DFT results

## KBeSb (#194)
r²SCAN results
volume: 27.8 Å³ per atom